## hexagonal LiYGa4 (P-6m2)
DFT-r2SCAN results
free-carrier plasma frequency: 1.78 eV
Fermi-surface rms average of vF: 5.70 ×10⁵ m/s
figure of merit ρ0λ: 94.4 ×10⁻¹⁶ Ω m²
minimum unscreened plasma frequency: 1.64 eV
largest principal value of ωp: 1.84 eV
ρλ along the most favorable axis: 86.5 ×10⁻¹⁶ Ω m²

## Sr2In3Ga (Cm)
DFT-r2SCAN results
free-carrier plasma frequency: 2.77 eV
Fermi-surface rms average of vF: 5.74 ×10⁵ m/s
figure of merit ρ0λ: 39.5 ×10⁻¹⁶ Ω m²
minimum unscreened plasma frequency: 2.31 eV
largest principal value of ωp: 3.31 eV
ρλ along the most favorable axis: 28.8 ×10⁻¹⁶ Ω m²

## trigonal Y2ThRu3 (P-3m1)
DFT-r2SCAN results
free-carrier plasma frequency: 4.89 eV
Fermi-surface rms average of vF: 6.06 ×10⁵ m/s
figure of merit ρ0λ: 13.0 ×10⁻¹⁶ Ω m²
minimum unscreened plasma frequency: 4.54 eV
largest principal value of ωp: 5.53 eV
ρλ along the most favorable axis: 10.5 ×10⁻¹⁶ Ω m²

## monoclinic Sc2Zr3C4 (C2/m)
DFT-r2SCAN results
free-carrier plasma frequency: 2.73 eV
Fermi-surface rms average of vF: 3.95 ×10⁵ m/s
figure of merit ρ0λ: 28.5 ×10⁻¹⁶ Ω m²
minimum unscreened plasma frequency: 2.07 eV
largest principal value of ωp: 3.17 eV
ρλ along the most favorable axis: 23.7 ×10⁻¹⁶ Ω m²

## tetragonal Zr3Pd2Zn (P4/mmm)
DFT-r2SCAN results
free-carrier plasma frequency: 4.17 eV
Fermi-surface rms average of vF: 3.70 ×10⁵ m/s
figure of merit ρ0λ: 11.7 ×10⁻¹⁶ Ω m²
minimum unscreened plasma frequency: 3.64 eV
largest principal value of ωp: 4.42 eV
ρλ along the most favorable axis: 10.8 ×10⁻¹⁶ Ω m²

## orthorhombic Ca2MnCrN4 (Pmmn)
DFT-r2SCAN results
free-carrier plasma frequency: 0.32 eV
Fermi-surface rms average of vF: 1.23 ×10⁵ m/s
figure of merit ρ0λ: 661 ×10⁻¹⁶ Ω m²
minimum unscreened plasma frequency: 0.19 eV
largest principal value of ωp: 0.38 eV
ρλ along the most favorable axis: 508 ×10⁻¹⁶ Ω m²

## cubic CaRh2Sn (Fm-3m)
DFT-r2SCAN results
free-carrier plasma frequency: 3.44 eV
Fermi-surface rms average of vF: 5.37 ×10⁵ m/s
figure of merit ρ0λ: 26.6 ×10⁻¹⁶ Ω m²

## Mg3FeAl9Si5 (P-62m)
DFT-r2SCAN results
free-carrier plasma frequency: 3.05 eV
Fermi-surface rms average of vF: 5.30 ×10⁵ m/s
figure of merit ρ0λ: 30.1 ×10⁻¹⁶ Ω m²
minimum unscreened plasma frequency: 2.91 eV
largest principal value of ωp: 3.12 eV
ρλ along the most favorable axis: 29.9 ×10⁻¹⁶ Ω m²

## orthorhombic Fe2PdPt3 (Fddd)
DFT-r2SCAN results
free-carrier plasma frequency: 4.57 eV
Fermi-surface rms average of vF: 4.76 ×10⁵ m/s
figure of merit ρ0λ: 13.7 ×10⁻¹⁶ Ω m²
minimum unscreened plasma frequency: 4.34 eV
largest principal value of ωp: 4.85 eV
ρλ along the most favorable axis: 12.2 ×10⁻¹⁶ Ω m²

## hexagonal YIr3Al2 (P6/mmm)
DFT-r2SCAN results
free-carrier plasma frequency: 4.82 eV
Fermi-surface rms average of vF: 5.38 ×10⁵ m/s
figure of merit ρ0λ: 14.1 ×10⁻¹⁶ Ω m²
minimum unscreened plasma frequency: 2.62 eV
largest principal value of ωp: 7.47 eV
ρλ along the most favorable axis: 6.85 ×10⁻¹⁶ Ω m²

## orthorhombic MgIn2Sn5 (Imm2)
DFT-r2SCAN results
free-carrier plasma frequency: 7.30 eV
Fermi-surface rms average of vF: 10.4 ×10⁵ m/s
figure of merit ρ0λ: 10.2 ×10⁻¹⁶ Ω m²
minimum unscreened plasma frequency: 7.25 eV
largest principal value of ωp: 7.36 eV
ρλ along the most favorable axis: 9.96 ×10⁻¹⁶ Ω m²

## Sc2AgAl9 (P4/mmm)
DFT-r2SCAN results
free-carrier plasma frequency: 4.79 eV
Fermi-surface rms average of vF: 6.87 ×10⁵ m/s
figure of merit ρ0λ: 16.3 ×10⁻¹⁶ Ω m²
minimum unscreened plasma frequency: 3.90 eV
largest principal value of ωp: 5.18 eV
ρλ along the most favorable axis: 14.5 ×10⁻¹⁶ Ω m²

## CsRe(CN)3 (Fm-3m)
DFT-r2SCAN results
free-carrier plasma frequency: 2.81 eV
Fermi-surface rms average of vF: 5.37 ×10⁵ m/s
figure of merit ρ0λ: 34.2 ×10⁻¹⁶ Ω m²

## hexagonal SrRh3Ga2 (P6/mmm)
DFT-r2SCAN results
free-carrier plasma frequency: 5.26 eV
Fermi-surface rms average of vF: 6.47 ×10⁵ m/s
figure of merit ρ0λ: 12.9 ×10⁻¹⁶ Ω m²
minimum unscreened plasma frequency: 3.44 eV
largest principal value of ωp: 7.70 eV
ρλ along the most favorable axis: 6.69 ×10⁻¹⁶ Ω m²

## Rh2IrZn5 (I4/mmm)
DFT-r2SCAN results
free-carrier plasma frequency: 4.66 eV
Fermi-surface rms average of vF: 6.13 ×10⁵ m/s
figure of merit ρ0λ: 14.6 ×10⁻¹⁶ Ω m²
minimum unscreened plasma frequency: 4.17 eV
largest principal value of ωp: 5.52 eV
ρλ along the most favorable axis: 11.2 ×10⁻¹⁶ Ω m²

## Ca2RuRhSi2 (P-4m2)
DFT-r2SCAN results
free-carrier plasma frequency: 2.86 eV
Fermi-surface rms average of vF: 3.60 ×10⁵ m/s
figure of merit ρ0λ: 22.6 ×10⁻¹⁶ Ω m²
minimum unscreened plasma frequency: 2.22 eV
largest principal value of ωp: 3.13 eV
ρλ along the most favorable axis: 19.8 ×10⁻¹⁶ Ω m²